Computed values

DFT (r2SCAN) predicts that CaGd2O4 (space group Cmcm, #63) has an effective electron mass in the a direction of 0.55 mₑ, an effective mass of electrons along the crystallographic b axis of 0.94 mₑ and an effective electron mass in the c direction of 1.9 mₑ. r2SCAN+rVV10 gives Rb3Y2PuSe6 (space group C2/m, #12) an energy above the hull (EAH) of 0.0 meV per atom, an atomization energy per atom of 4.56 eV/atom, a volumetric mass density of 5.19 g/cc and a formation energy E_f calculated with spin–orbit coupling (SOC) of -1.961 eV/atom. DFT (r2SCAN) gives Bi6ZnO8(SO4)2 (space group C2, #5) a first-neighbor distance r(S–O) of 1.46 angstrom, a first-neighbor distance r(Zn–O) of 1.87 angstrom and a first-neighbor distance r(Bi–O) of 2.13 angstrom. r2SCAN+rVV10 gives Rb6AuH2Cl3 (space group C2/m) a principal component of the electric field gradient at the hydrogen site of -0.008 ×10²¹ V/m², a H-site field-gradient asymmetry parameter of 0.96, an unsigned quadrupole coupling constant (QCC) of H of 0.0005 MHz and a highest nuclear quadrupole resonance frequency of hydrogen of 0.0005 MHz. hybrid DFT (HSE06) predicts that ordered Sc2BiSb0.5As0.5 (space group P2/m, #10) has a theoretical bandgap energy of 0.00 eV. DFT (r2SCAN) predicts that ZrRuIrIn (space group F-43m, #216) has an In 5s orbital occupancy per atom of 1.1, a mean energy of the filled indium 5s states measured from the Fermi level of -7.15 eV, an In 5p orbital occupancy per atom of 2.2 and a mean energy of the filled indium 5p states measured from the Fermi level of -3.97 eV. DFT (r2SCAN) predicts that SrCu4Zn9 (space group I4/mcm) has a σ_abs/V for a small spherical nanoparticle in water at λ = 400–700 nm of 17 μm²/μm³ and a σ_abs/V for a small spherical nanoparticle in water at λ = 700–1350 nm of 3.6 μm²/μm³. hybrid DFT (HSE06) gives BiMgIrO6 (space group P-31c, #163) a theoretical smallest valence-to-conduction band separation at the same k-point of 0.88 eV. r2SCAN+rVV10 predicts that CsKTe5 (space group Cm) has an elastic modulus c11 of 29.0 GPa, an elastic modulus c12 of 14.0 GPa, an elastic modulus c13 of 14.7 GPa, an elastic modulus c22 of 27.5 GPa, an elastic modulus c23 of 7.7 GPa and an elastic modulus c33 of 30.9 GPa. r2SCAN+U gives RbFeInF6 (space group C2) an effective mass of electrons along the crystallographic b axis of 0.60 mₑ, an effective electron mass in the a direction of 0.60 mₑ and an effective electron mass in the c direction of 0.76 mₑ. r2SCAN+U+rVV10 predicts that BaFe2Cl8 (space group C2/c, #15) has an energy above the hull (EAH) of 37 meV per atom and a volumetric mass density of 2.68 g/cc. r2SCAN+rVV10 gives Rb2CdThSe4 (space group P2/m, #10) a normalized first moment of the occupied Th 5f projected density of states about the VBM of -1.14 eV, a Se 4p orbital occupancy per atom of 4.9 and a normalized first moment of the occupied Se 4p projected density of states about the VBM of -1.58 eV. DFT (r2SCAN) gives RuIrZnSn (space group F-43m, #216) an interband part of Im ε(ω) at a photon energy of 0.5 eV of 21, an interband part of Im ε(ω) at a photon energy of 0.75 eV of 10, an interband part of Im ε(ω) at a photon energy of 1 eV of 6.7, an interband part of Im ε(ω) at a photon energy of 1.25 eV of 6.2, an interband part of Im ε(ω) at a photon energy of 1.5 eV of 8.8 and an interband part of Im ε(ω) at a photon energy of 2 eV of 15. DFT (r2SCAN) gives Mg4Au5Ga (space group P4/mmm, #123) a L* of 94, a colour parameter a* of -1, a CIELAB b* of 0.00 and a CIELAB chroma C* of 1. DFT (r2SCAN) predicts that ThB12H12 (space group Cc) has a hole eff. mass (a direction) of 3.9 mₑ and a hole effective mass along b of 5.4 mₑ. r2SCAN+U predicts that Li3TiV3O8 (space group C2/m) has an effective density of states for holes at T = 300 K of 8.1e+19 per cm³, a separation of the two highest valence bands in the VBM spin channel of 0.19 eV and an absolute energy difference between the majority- and minority-spin VBMs of 0.15 eV. DFT (r2SCAN) predicts that ordered NiGe0.25Si0.75 (space group P21/m, #11) has a plasma frequency ωp of 5.22 eV, an rms Fermi velocity ⟨v_F²⟩^(1/2) of 7.06 ×10⁵ m/s, a product of electrical resistivity ρ and carrier mean free path λ of 13.2 ×10⁻¹⁶ Ω m², a smallest principal plasma frequency of 4.65 eV, a maximum plasma energy ħω_p of 5.59 eV and a resistivity scaling figure of merit ρλ for the best axis of 10.9 ×10⁻¹⁶ Ω m². r2SCAN+rVV10 gives CeHoH2I4 (space group P-6m2, #187) an electron density-of-states effective mass of 16 mₑ, an effective density of states at the conduction band edge at 300 K of 1.6e+21 per cm³, an E(next same-spin CB) − E(lowest CB) of 0.08 eV, an energy separation to the opposite-spin conduction band minimum of 0.66 eV, an effective mass of a hole (m*h) of 21 mₑ and a density of states effective mass of holes of 9.9 mₑ. DFT (r2SCAN) gives Hf3NbGa2 (space group Cmmm, #65) an elastic modulus c11 of 190 GPa, an elastic modulus c12 of 84.5 GPa, an elastic modulus c13 of 114 GPa, an elastic modulus c22 of 212 GPa, an elastic modulus c23 of 86.8 GPa and an elastic modulus c33 of 183 GPa. DFT (r2SCAN) gives ScNi4Cu8 (space group I4/mmm) a reflectance at a wavelength of 450 nm of 59 %, a reflectance at a wavelength of 550 nm of 61 %, a reflectance at a wavelength of 633 nm of 60 % and a reflectance at a wavelength of 650 nm of 60 %. DFT (r2SCAN) predicts that Cs3NpO4(OH)2·3H2O (space group C2/c, #15) has an electron density-of-states effective mass of 40 mₑ, an effective density of states at the conduction band edge at 300 K of 6.3e+21 per cm³, an energy separation to the next conduction band of 0.00 eV, an effective mass of a hole (m*h) of 20 mₑ, a density of states effective mass of holes of 16 mₑ and an effective density of states for holes at T = 300 K of 1.6e+21 per cm³. r2SCAN+U gives AgNiF5 (space group C2/c, #15) a separation of the two highest valence bands in the VBM spin channel of 0.00 eV. DFT (r2SCAN) gives Zr3NiPd3As4 (space group Pm) a bulk modulus B0 of 135 GPa. DFT (r2SCAN) gives Zr3ZnAl3Ge2 (space group P-62m, #189) an average Bader charge of Zr of 1.27 e, an average Bader charge of Zn of -2.06 e, an average Bader charge of Al of 0.96 e and an average Bader charge of Ge of -2.31 e.